Calculations on interstitial O in a stack of amorphous Al<sub>2</sub>O<sub>3</sub> sandwiched between TiN(001) electrodes (2.5 Å inside the electrode from interface 1, 8.6×10¹³ per cm²) with PBEsol (remark: one site in one model; the defect moves or rebonds away from this site; includes a wider rearrangement of the stack; not checked against measurements) yield an E<sub>f</sub> at the electrode's E<sub>F</sub> (O<sub>2</sub> molecule reference) of 1.17 eV. Calculations on an intermediate of the gas-phase reaction SiCl(CH3)3 + Si(NH2)4 → Si(CH3)3(NHSi(NH2)3) + HCl (singlet, whose only reacting bonds are the old H-N and the new Si-N; second reactant: a molecular model of an amino group; surface modeled: silicon nitride) with r2SCAN-D4//ωB97X-D3(BJ) (remark: not checked against measurements) yield a H − H(separated reactants) at 298 K of 3.4 kJ/mol. Calculations on the gas-phase dissociative ionization e⁻ + Ru(allyl)Cl(CO)3 → Ru(allyl)(CO)3⁺ + Cl + 2 e⁻ with ωB97M-V//ωB97X-D3(BJ) (remark: not checked against measurements) yield a 0 K thermochemical threshold energy of 10.18 eV. With PBEsol, we obtain for ZrO<sub>2</sub>:(Ge,Ti) in the polar Pca2₁ phase, on 3.12% and 3.12% of cation sites respectively (stress-free, one quasi-random Zr30GeTiO64 cell) (remark: not checked against measurements) a lattice parameter a of 5.265 Å, a b of 5.032 Å and a c-axis lattice parameter of 5.058 Å. Calculations on the gas-phase dissociation GaF3(OMe2) → GaF3 + Me2O with r2SCAN-D4//ωB97X-D3(BJ) (remark: not checked against measurements) yield a BDE(0 K) of 1.32 eV. Calculations on the band of the bend of OH bonded to two Hf (the higher in wavenumber of 2 such; 2 modes per cell) at the reacting site before the step O-H* + SiMe3(NMe2) → O-SiMe3* + HNMe2 on hydroxylated monoclinic HfO2(-111), with 2.3 terminal OH and 2.3 bridging OH per nm² (1.3 nm² cell) with PBEsol (remark: not checked against measurements; rough, from few k-points) yield a sum of the two in-plane components of the infrared intensity per cell of 210 km/mol. With r2SCAN, we obtain for Ge-doped monoclinic Hf<sub>0.5</sub>Zr<sub>0.5</sub>O<sub>2</sub> (P21/c) with 6.25% of cation sites substituted (stress-free, one quasi-random Hf15Zr15Ge2O64 cell) (remark: not checked against measurements) an energy difference from the polar Pca2_1 phase, E − E(Pca2_1) of -48.3 meV per formula unit. With HSE06-D3(BJ)//r2SCAN+rVV10, we obtain for the reaction Ru(tmm)(CO)3 → Ru(tmm)(CO)2* + CO (Ru(tmm)(CO)3 = tricarbonyl(trimethylenemethane)ruthenium) at a full inhibitor layer of (dimethylamino)trimethylsilane (bound by SiMe3(NMe2) + H* → SiC3H9* + C2H7N; 2.8 per nm²), less one molecule per cell, on OH-covered Cu<sub>2</sub>O(100) (5.6 bridging OH per nm²), a model for native Cu oxide (1.43 nm² cell) (remark: not checked against measurements) an E<sub>TS</sub> relative to the separated reactants of 1.46 eV, an activation energy E<sub>a</sub> referenced to the adsorbed state of 2.28 eV, a shift of the transition-state energy by the inhibitor, inhibited less uninhibited surface, each at its best site of 0.43 eV, a reaction energy to the adsorbed products, relative to the separated reactants of 1.11 eV and an overall energy change of reaction from isolated reactants to isolated products of 0.85 eV. Calculations on an O atom (bonded to 2 Si at 1.60 Å with an angle of 140°; 6.0 Å into the amorphous SiO2 from the interface) in a stack of a-SiO<sub>2</sub>/β-Ga<sub>2</sub>O<sub>3</sub>(-201) with HSE06 (remark: one small model of the interface) yield an O IAO charge (ground state) of -0.92 e. Calculations on a Ga atom (bonded to 4 O; 3.16 Å from the defect) at an O vacancy (charge +2; the missing O was bonded to 3 Ga; nearest metals Ga at 1.7 Å, Ga at 2.1 Å, Ga at 2.2 Å, Ga at 2.4 Å and Ga at 3.2 Å) in a-In-Ga-O (cation ratio In:Ga = 1:5) with r2SCAN (remark: not checked against measurements; a learned potential made the glass; without the cell's charged background, about 0.2 eV higher per unit of positive charge; with the core hole its sign may differ) yield an initial-state contribution to the Ga 1s binding energy shift from the average over Ga atoms in the defect-free film of 0.64 eV and an initial-state ΔBE(Ga 1s) vs. the same atom without the defect of 0.77 eV. Calculations on an O atom (bonded to 2 Ga and 1 Zn; 2.94 Å from the defect) at an O vacancy holding one H (charge +1; as H on metal; the missing O was bonded to 1 In and 3 Ga; nearest metals Ga at 2.0 Å, Ga at 2.3 Å, Ga at 2.4 Å, In at 2.5 Å and Ga at 3.7 Å) in amorphous InGaZnO<sub>4</sub> (a-InGaZnO<sub>4</sub>) with r2SCAN (remark: such values missed their lab check; a learned potential made the glass) yield a ¹⁷O NMR quadrupolar coupling parameter C_Q of 5.25 MHz and a quadrupole asymmetry parameter η of 0.66. Calculations on the reaction HfCl4 → HfCl3* + Cl* at a full inhibitor layer of trimethoxy(propyl)silane (bound by Si(nPr)(OMe)3 → SiC5H13O2* + CH2O* + ½ H2; 2.0 per nm²), less one molecule per cell, on clean W(110) (1.48 nm² cell) with optB88-vdW//r2SCAN+rVV10 (remark: not checked against measurements; the reference layer relaxed to a lower form) yield an E<sub>TS</sub> relative to the separated reactants of -2.71 eV, a shift of the transition-state energy by the inhibitor, inhibited less uninhibited surface, each at its best site of -0.26 eV and a reaction energy to the adsorbed products, relative to the separated reactants of -2.74 eV. With RPBE//rev-vdW-DF2, we obtain for N–O bond breaking in NO* to yield N* and O* on Si-terminated IrSi(011) (crystal axes b < a < c) an activation energy from the adsorbed reactant of 0.44 eV. With r2SCAN + T-matrix and Boltzmann transport, we obtain for Sn replacing B in boron nitride [F-43m] (charge +1, no free-carrier scattering) (remark: this method missed its lab check on dopants that give free carriers; the defect's scattering is probably a little low) a lattice thermal conductivity at 300 K for a defect concentration of 1 × 10¹⁷ cm⁻³ of 808 W/(m·K), a phonon heat conductivity for 1 × 10¹⁸ defects per cubic centimetre at 300 K of 773 W/(m·K), a k<sub>L</sub> (300 K, defect conc. 1e19 cm⁻³) of 630 W/(m·K), a lattice contribution to the thermal conductivity at 300 K with 1 × 10²⁰ defects per cm³ of 300 W/(m·K) and a lattice thermal conductivity at 300 K for a defect concentration of 1 × 10²¹ cm⁻³ of 76.9 W/(m·K). With r2SCAN, we obtain for V<sub>Zn</sub>-mediated Ni<sub>Zn</sub> diffusion in zinc(II) oxide (path: the lowest for long-range travel within one plane, charge -2) (remark: a rival form or path lies close; not checked against measurements) an activation volume for migration (positive when the barrier increases with pressure) of -5.9 Å3. Calculations on the reactant complex of the gas-phase reaction Mo(cyclo[CH2CHCHCHCHCHCH])(CO)2 + SiH3OH → MoH(cyclo[CH2CHCHCHCHCHCH])(OSiH3)(CO)2 (singlet; second reactant: a molecular model of a lone silanol, in its smallest model; surface modeled: silica) with ωB97X-D3(BJ) yield a d(H–O) for the bond broken by the reaction of 0.96 Å, a Mayer bond order of the H–O bond broken in the reaction of 0.94, a d(Mo–H) for the bond formed by the reaction of 3.75 Å, a MBO(Mo–H) for the bond formed during the reaction of 0.00, a d(Mo–O) for the bond formed by the reaction of 3.48 Å and a MBO(Mo–O) for the bond formed during the reaction of 0.00. With B2GP-PLYP-D3(BJ)//ωB97X-D3(BJ), we obtain for the gas-phase dissociative electron attachment e⁻ + SeOBr → SeBr⁻ + O (remark: not checked against measurements) a 0 K thermochemical threshold energy of 1.39 eV. Calculations on an F atom (bonded to B; F-B 1.34 Å) of intact adsorbed BF3 on α-cristobalite SiO2(101) with 4.9 single silanols per nm² (coverage 0.61 per nm²) with HSE06 ΔSCF on r2SCAN+rVV10 geometries (remark: not checked against measurements) yield a chemical shift ΔE<sub>b</sub> of the fluorine 1s binding energy relative to fluorine bonded to boron in BF<sub>3</sub> vapour of -2.64 eV. With PBE0-D3(BJ)//ωB97X-D3(BJ), we obtain for the gas-phase ion-pair formation e⁻ + B(PH3) → B⁻ + PH3⁺ + e⁻ (remark: not checked against measurements; a ground state's spin is unsure) a 0 K thermochemical threshold energy of 9.95 eV. Calculations on an S atom (in C4H9S; bonded to C, and to 2 Ru of the surface) of reacted BuSH (split into C4H9S (on Ru) and H (on Ru)) on bare RuAl(110) (coverage 1.00 per nm²) with r2SCAN ΔSCF on r2SCAN+rVV10 geometries (remark: its lab check passed, but had no case like this; other products may be lower) yield a S 2p3/2 core-electron binding energy (CEBE) from E<sub>F</sub> on a scale anchored to one measured line of 162.27 eV. Calculations on BH(ads) on Pt(111) (1.29 nm² cell) with rev-vdW-DF2 (remark: the surface itself rearranges) yield a ΔE<sub>f</sub> per adsorbate at 17.1 nm^-2 vs. BH<sub>3</sub>(g) and H<sub>2</sub>(g), mean of -1.53 eV. Calculations on CH<sub>2</sub>C(C)CCHCHC(C)CCHO adsorbed on the Ru(0001) surface with RPBE//rev-vdW-DF2 (remark: the same calculation in rev-vdW-DF2 missed its lab check) yield an E<sub>form</sub> (ref. CH<sub>4</sub>(g), H<sub>2</sub>O(g), H<sub>2</sub>(g)) of 14.59 eV. With CCSD(T)//ωB97X-D3(BJ), we obtain for the gas-phase dissociative ionization e⁻ + Ni(CO)2(PH3) → Ni(CO)2⁺ + PH3 + 2 e⁻ (remark: not checked against measurements; a large triples correction) a 0 K thermochemical threshold energy of 9.08 eV. Calculations on Ge (Fd-3m) with Bi on 3.12% of the Ge sites (1.4×10²¹ cm⁻³) (periodic array of neutral dopants, at the undoped r2SCAN lattice, no spin-orbit coupling, conduction band edge taken at L) with LAK on r2SCAN geometries (remark: the same calculation in HSE06 missed its lab check; the sampled k-points may miss some valleys) yield an optical (conductivity) effective mass of electrons of 0.215 mₑ and an unscreened plasma frequency of 2.96 eV. With transition-state theory on RPBE//r2SCAN+rVV10, we obtain for the etch step (*Si)(*SiH)2Si(OH) + HF(g) → (*Si)(*SiH)SiF(OH) + *SiH2 (HF breaking the Si-Si chain bond) on (110)-oriented silicon in which every top surface atom carries one H atom (1.25 nm² cell) (remark: r2SCAN+rVV10 missed its lab check on barriers) a log₁₀ of the barrier-crossing rate (s⁻¹ per free site) from the gas phase at 25 °C and 1 Torr of -25.0, a log₁₀ of the barrier-crossing rate (s⁻¹ per free site) from the gas phase at 250 °C and 1 Torr of -13.1, a log₁₀ of the barrier-crossing rate (s⁻¹ per free site) from the gas phase at 600 °C and 1 Torr of -6.7, a common logarithm of the rate coefficient in s⁻¹ for crossing the barrier from the adsorbed state at 25 °C of -18.7 and a common logarithm of the rate coefficient in s⁻¹ for crossing the barrier from the adsorbed state at 250 °C of -5.6. With PBEsol, we obtain for HfO<sub>2</sub> (polar orthorhombic, Pca2_1) with Zr on 50% of cation sites, dopants filling adjacent cation planes in turn, the planes perpendicular to the orthorhombic c axis of the polar phase (stress-free, Hf16Zr16O64 cell, single domain, axis 1 the long one and 3 along the polarization as counted from fluorite) (remark: not checked against measurements) a d<sub>33</sub> of -2.3 pm/V, a d<sub>31</sub> of -2.4 pm/V, a d<sub>32</sub> of -2.4 pm/V, a d<sub>15</sub> of -2.7 pm/V, a d<sub>24</sub> of 8.5 pm/V and a d33,f piezo coefficient of a clamped thin film (c-axis direction) of -3.81 pm/V. Calculations on C trapped at a vacancy of Al in purple gold [Fm-3m] (C next to 4 Al and 1 Au, host Au displaced off the lattice sites) with r2SCAN yield a QTAIM atomic charge q(C) of -2.43 e and a Bader atomic volume of carbon of 20.0 Å3. With r2SCAN, we obtain for P replacing Al in alpha-aluminium oxide [R-3c] (charge 0, atom: P with 3 O at 1.73 Å, part of the defect) a ground-state partial charge on phosphorus from Bader analysis of 2.13 e. Calculations on the gas-phase abstraction pathway from WOCl<sub>4</sub> + H to WOCl<sub>3</sub> + HCl with ωB97M-V//ωB97X-D3(BJ) (remark: this method missed its lab check on activation energies; strong spin-orbit coupling is left out) yield an enthalpy of the doublet transition state relative to the separated reactants at 298 K of 10.5 kJ/mol. Calculations on 4H-SiC (P63mc) with B on 2.78% of the Si sites (1.3×10²¹ cm⁻³) (periodic array of neutral dopants, site beside 4 C (hexagonal), at the undoped r2SCAN lattice, site symmetry 3m) with r2SCAN (remark: the same calculation in HSE06 missed its lab check; another form is close in energy, and other methods may prefer it) yield a relative change in the optical effective mass due to spin-orbit coupling for the undoped host at the same hole density in the rigid-band approximation of 0.0 %. With r2SCAN+rVV10, we obtain for HI on Si<sub>0.5</sub>Ge<sub>0.5</sub>(100)-(2×1):H, one H on every dimer atom (coverage 0.82 per nm², intact) (remark: not checked against measurements; one random arrangement of the alloy) an adsorption energy (negative if bound) of -0.19 eV. Calculations on the gas-phase dissociative ionization e⁻ + GeEt4 → GeEt3⁺ + C2H5 + 2 e⁻ with B2GP-PLYP-D3(BJ)//ωB97X-D3(BJ) (remark: not checked against measurements) yield a 0 K thermochemical threshold energy of 9.28 eV.